Calculations on an N atom (bonded to H, N and C; donating an H bond to O) of intact adsorbed benzotriazole on monoclinic ZrO2(-111) hydroxylated to 4.5 bridged OH groups/nm² (coverage 0.75 × 10¹⁴ cm⁻²) with HSE06 ΔSCF on r²SCAN+rVV10 geometries (remark: its lab check passed, but had no case like this; at best metastable, as a reacted form is lower; a bond of the surface opens) yield a N 1s BE (vs. E_vac of the adsorbate-free surface, one-point calibration to experiment) of 405.48 eV.
With r²SCAN ΔSCF on r²SCAN+rVV10 geometries, we obtain for a surface N atom (bonded to 3 Al, and to C of the adsorbate; 0.1 Å below the adsorbate-free surface's top heavy atom) beside intact adsorbed CoCp(CO)2 on pristine AlN(10-10) (coverage 1.08 × 10¹⁴ cm⁻²) (remark: its lab check passed, but had no case like this) a N 1s BE (vs. E_vac of the adsorbate-free surface, one-point calibration to experiment) of 402.51 eV, a N 1s chemical shift referenced to the substrate's own N 1s line of 1.40 eV, a ΔBE_initial(N 1s) vs. substrate peak of 1.10 eV and a relaxation contribution to the N 1s chemical shift with respect to the substrate peak of 0.30 eV.
With r²SCAN ΔSCF on r²SCAN+rVV10 geometries, we obtain for an N atom (bonded to 2 C) of intact adsorbed pyridine on bare diamond(100), with symmetric dimers (2×1) (coverage 0.99 per nm²) (remark: less sure, as electrons probably drifted into a level that the hole pulls down) a N 1s BE (vs. E_vac of the adsorbate-free surface, one-point calibration to experiment) of 403.77 eV.
Calculations on an N atom (in C6H16N2Zr; bonded to 2 C and Zr; accepting an H bond from O; one of 2 alike) of the adsorbed product of the step O-H* + O-Zr(NEtMe)3* → (O)2Zr(NEtMe)2* + HNEtMe (earlier: Zr(NEtMe)4 binds at O-H and loses NEtMe as HNEtMe) on hydroxylated hexagonal La2O3(0001), with 10.0 OH per nm² (coverage 0.83 per nm²) with PBEsol ΔSCF on r²SCAN+rVV10 geometries (remark: its lab check passed, but had no case like this; one of several forms of this termination; the surface is metastable, as it has a lower form; the product may have lower forms; a little less sure, as it converged slowly) yield a N 1s BE (vs. E_vac of the adsorbate-free surface, one-point calibration to experiment) of 400.93 eV.
Calculations on an N atom (bonded to 2 C and Al, and to Ru of the surface; one of 2 alike) of intact adsorbed Al(NMe2)3 on Ru(0001) with one fcc-bound H atom per top-layer Ru atom (coverage 0.99 × 10¹⁴ cm⁻²) with r²SCAN ΔSCF on r²SCAN+rVV10 geometries (remark: its lab check passed, but had no case like this; a bond of the surface opens) yield a binding energy of the N 1s photoemission line (zero at the Fermi level, calibrated using one measured line) of 397.71 eV.
With HSE06 ΔSCF on r²SCAN+rVV10 geometries, we obtain for a surface N atom (bonded to 3 Si; 2.0 Å below the adsorbate-free surface's top heavy atom; one of 3 alike) beside intact adsorbed EtOH on bare (10-10) β-Si3N4 (coverage 0.76 × 10¹⁴ cm⁻²) (remark: its lab check passed, but had no case like this; a bond of the surface opens) a N 1s BE (vs. E_vac of the adsorbate-free surface, one-point calibration to experiment) of 403.32 eV and a N 1s chemical shift referenced to the substrate's own N 1s line of -0.26 eV.
With HSE06 ΔSCF on r²SCAN+rVV10 geometries, we obtain for an N atom (in C12H33HfN4; bonded to 2 C and Hf; one of 2 alike) of reacted Hf(NEtMe)4 (turned into C12H33HfN4 (with H from the slab, on Hf and O)) on hydroxylated m-HfO2(-111) with 2.3 terminal OH, 2.3 bridging OH and 2.3 H2O per nm² (coverage 0.76 × 10¹⁴ cm⁻²) (remark: its lab check passed, but had no case like this; other products may be lower) a N 1s BE (vs. E_vac of the adsorbate-free surface, one-point calibration to experiment) of 402.34 eV.
With HSE06 ΔSCF on r²SCAN+rVV10 geometries, we obtain for an N atom (in C6H18N3Zr; bonded to 2 H and Zr; accepting an H bond from O) of the adsorbed product of the step O-Zr(NEtMe)3* + NH3 → O-Zr(NH2)(NEtMe)2* + HNEtMe (earlier: Zr(NEtMe)4 binds at O-H and loses NEtMe as HNEtMe) on silanol-terminated SiO2 (α-cristobalite, (101) face) with 4.9 single ≡Si–OH sites per nm² (coverage 0.61 × 10¹⁴ cm⁻²) (remark: its lab check passed, but had no case like this; the product may have lower forms) a N 1s BE (vs. E_vac of the adsorbate-free surface, one-point calibration to experiment) of 403.36 eV.
With HSE06 ΔSCF, we obtain for an added N atom (bonded to 1 Ga at 1.87 Å, 2 In at 2.09 to 2.11 Å and 1 Zn at 2.18 Å; 1.3 Å into the amorphous InGaZnO4 from the interface) at an O vacancy with added N (charge -1; 1.3 Å into the amorphous InGaZnO4 from the interface) in a stack of amorphous SiO2 on amorphous InGaZnO4 (remark: atoms' shifts narrowly missed their lab check; one small model of the interface) a N 1s peak position (binding energy, amorphous InGaZnO4 VBM at zero, calibrated to one experimental peak) of 393.39 eV.
Calculations on a surface N atom (bonded to 2 H and Ga, and to Hf of the adsorbate; donating an H bond to N; 0.1 Å above the adsorbate-free surface's top heavy atom) beside the adsorbed product of the step N-H* + Hf(NMe2)4 → N-Hf(NMe2)3* + HNMe2 on NH2/H-terminated GaN(10-10) (one NH2 on each top-layer Ga, one H on each top-layer N) (coverage 1.01 × 10¹⁴ cm⁻²) with PBEsol ΔSCF on r²SCAN+rVV10 geometries (remark: its lab check passed, but had no case like this; the product may have lower forms) yield a N 1s BE (vs. E_vac of the adsorbate-free surface, one-point calibration to experiment) of 402.30 eV and a N 1s chemical shift referenced to the substrate's own N 1s line of 1.07 eV.
With r²SCAN ΔSCF on r²SCAN+rVV10 geometries, we obtain for an N atom (bonded to H, and to Si of the surface) of intact adsorbed NH on hydrogen-passivated Si0.5Ge0.5(100)-2×1 surface (one H on each dimer atom) (coverage 0.82 × 10¹⁴ cm⁻²) (remark: one random arrangement of the alloy; at best metastable, as a reacted form is lower; a bond of the surface opens) a N 1s BE (vs. E_vac of the adsorbate-free surface, one-point calibration to experiment) of 400.57 eV.
With r²SCAN ΔSCF on r²SCAN+rVV10 geometries, we obtain for a surface N atom (bonded to 4 Ta, and to Sn of the adsorbate; 0.3 Å above the adsorbate-free surface's top heavy atom) beside intact adsorbed Sn(NMe2)4 on adsorbate-free cubic-phase TaN(100) with structural distortion (coverage 0.65 × 10¹⁴ cm⁻²) (remark: its lab check passed, but had no case like this; the thin slab distorts; the surface is metastable, as it has a lower form; the slab is probably too thin, so it may be 0.4 eV off; at best metastable, as a reacted form is lower) a binding energy of the N 1s photoemission line (zero at the Fermi level, calibrated using one measured line) of 397.91 eV, a N 1s chemical shift referenced to the substrate's own N 1s line of -0.52 eV, a ΔBE_initial(N 1s) vs. substrate peak of -0.53 eV and a relaxation contribution to the N 1s chemical shift with respect to the substrate peak of 0.01 eV.
With r²SCAN ΔSCF on r²SCAN+rVV10 geometries, we obtain for an N atom (in C6H19AlN3; bonded to 2 C and Al) of reacted Al(NMe2)3 (turned into C6H19AlN3 (with H from the slab, on O)) on Si(100)-(2×1), with one OH and one H on each dimer, and every OH on the same side of the row (coverage 0.85 per nm²) (remark: its lab check passed, but had no case like this; the surface is metastable, as it has a lower form; other products may be lower) a N 1s BE (vs. E_vac of the adsorbate-free surface, one-point calibration to experiment) of 402.53 eV.
Calculations on an N atom (in C2H6N; bonded to 2 C, and to 2 Pt of the surface) of the adsorbed product of the step Ti(NMe2)4 → Ti(NMe2)3* + NMe2* on bare Pt(111) surface (coverage 0.94 × 10¹⁴ cm⁻²) with RPBE ΔSCF on r²SCAN+rVV10 geometries (remark: its lab check passed, but had no case like this; the program warned about the relaxation's electronic state; the product may have lower forms) yield a binding energy of the N 1s photoemission line (zero at the Fermi level, calibrated using one measured line) of 398.54 eV.
With PBEsol ΔSCF on r²SCAN+rVV10 geometries, we obtain for a surface N atom (bonded to 5 Ti, and to Al of the adsorbate; level with the adsorbate-free surface's top heavy atom) beside the adsorbed product of the step AlMe2Cl → AlMeCl* + Me* on bare TiN(100) (coverage 0.86 per nm²) (remark: its lab check passed, but had no case like this; the program warned about the relaxation's electronic state; the product may have lower forms) a binding energy of the N 1s photoemission line (zero at the Fermi level, calibrated using one measured line) of 397.31 eV and a N 1s chemical shift referenced to the substrate's own N 1s line of -0.13 eV.
With RPBE ΔSCF on r²SCAN+rVV10 geometries, we obtain for an N atom (bonded to 2 C and Hf) of intact adsorbed HfCp(NMe2)3 on bare Rh(111) surface (coverage 1.01 × 10¹⁴ cm⁻²) (remark: its lab check passed, but had no case like this; partly dissociated, with a bond stretched by over 18%; the hole is probably overscreened in this small cell; a charge-transfer final state, so the main line may lie higher) a binding energy of the N 1s photoemission line (zero at the Fermi level, calibrated using one measured line) of 398.10 eV.
With RPBE ΔSCF on r²SCAN+rVV10 geometries, we obtain for an N atom (bonded to H and 2 C, and to Cu of the surface) of intact adsorbed HNEt2 on bare Cu(111) (coverage 1.14 per nm²) (remark: its lab check passed, but had no case like this) a binding energy of the N 1s photoemission line (zero at the Fermi level, calibrated using one measured line) of 399.58 eV.
Calculations on an N atom (in C8H21N2Si; bonded to 2 C and Si) of reacted SiH2(NEt2)2 (split into C8H21N2Si (on W) and H (on W)) on bare W(110) surface (coverage 0.67 × 10¹⁴ cm⁻²) with PBEsol ΔSCF on r²SCAN+rVV10 geometries (remark: its lab check passed, but had no case like this; other products may be lower) yield a binding energy of the N 1s photoemission line (zero at the Fermi level, calibrated using one measured line) of 398.49 eV.
Calculations on an N atom (in C9H17HfN2; bonded to 2 C and Hf; N-C 1.45 to 1.46 Å, N-Hf 2.04 Å) of reacted HfCp(NMe2)3 (split into C9H17HfN2 (on O) and C2H6N (on Sn)) on bare rutile SnO2(110) (coverage 0.78 per nm²) with r²SCAN ΔSCF on r²SCAN+rVV10 geometries (remark: its lab check passed, but had no case like this; other products may be lower) yield a N 1s BE (vs. E_vac of the adsorbate-free surface, one-point calibration to experiment) of 403.91 eV.
With r²SCAN ΔSCF on r²SCAN+rVV10 geometries, we obtain for an N atom (bonded to 2 C and Al, and to Mo of the surface; one of 3 alike) of intact adsorbed Al(NMe2)3 on bare Mo(110) surface (coverage 0.89 × 10¹⁴ cm⁻²) (remark: its lab check passed, but had no case like this) a binding energy of the N 1s photoemission line (zero at the Fermi level, calibrated using one measured line) of 398.83 eV.
With PBEsol ΔSCF on HSE06 geometries, we obtain for an added N atom (bonded to 3 Si at 1.81 to 1.84 Å; 2.6 Å into the Si0.75Ge0.25 from the Si0.75Ge0.25/SiO2 interface at the channel's upper face) at N on Si's site with added H (charge 0; 3.2 Å into the Si0.75Ge0.25 from the Si0.75Ge0.25/SiO2 interface at the channel's upper face) in a stack of HfO2/SiO2 bilayer on (001)-oriented Si0.75Ge0.25 epitaxially strained to the Si lattice (remark: atoms' shifts narrowly missed their lab check; one small model of the interface; the alloy is an ordered stand-in) a N 1s line position on the binding-energy scale (Si0.75Ge0.25 VBM at zero, calibrated to one measured line) of 397.91 eV.
With LAK ΔSCF on r²SCAN geometries, we obtain for an N atom (bonded to 6 Ta at 2.19 to 2.29 Å; 3.1 Å from the defect's centre; 2.3 Å into the electrode from the electrode's outer plane) at an N vacancy (in the electrode's outer plane) in a stack of amorphous Al2O3 film with TaN(001) top and bottom electrodes and 4.8 × 10¹⁴ cm⁻² of extra oxygen (remark: atoms' shifts narrowly missed their lab check; one small model of the interface; the stack has a lower, rebuilt form) a N 1s CEBE (zero at EF, scale calibrated to one measured line) of 397.80 eV and a ΔEB(N 1s) relative to the electrode-interior average without the defect of -0.31 eV.
Calculations on an added N atom (bonded to 2 H at 1.01 Å and 1 Si at 1.70 Å; 2.0 Å into the amorphous SiO2 from the interface) at a Si dangling bond (backed by two O and one Si) with added NH2 (charge 0; 1.7 Å into the amorphous SiO2 from the interface) in a stack of (110)Si/SiO2 structure with PBEsol ΔSCF on HSE06 geometries (remark: atoms' shifts narrowly missed their lab check; one small model of the interface) yield a N 1s BE (vs. Si VBM, calibrated to one measured peak) of 397.88 eV.